bond scission of adsorbed CH$_3$CH$_2$C that gives CH$_3$CHC* and H* on rhodium (100) / rev-vdW-DF2 (remark: this method missed its lab check) / barrier height from the adsorbed reactant to the transition state: 0.60 eV